Calculated properties

Compound; Space group; Case; Theory; Remark; Log10 of the vacancies per host atom needed to trap half of the B (100 °C); Log10 of the vacancies per host atom needed to trap half of the B (400 °C); Log10 of the vacancies per host atom needed to trap half of the B (800 °C)
TiSi2; Cmcm; B trapped at a vacancy of Ti; r2SCAN+rVV10 on rescaled r2SCAN geometries; not checked against measurements; -13.2; -7.9; -5.6
Ta2C; P-3m1, #164; V_Ta–B complex; r2SCAN+rVV10 on rescaled r2SCAN geometries; not checked against measurements; -21.3; -12.2; -8.0
MoSi2; I4/mmm, #139; V_Mo–B complex; RPBE on rescaled r2SCAN geometries; not checked against measurements; -9.8; -5.9; -4.1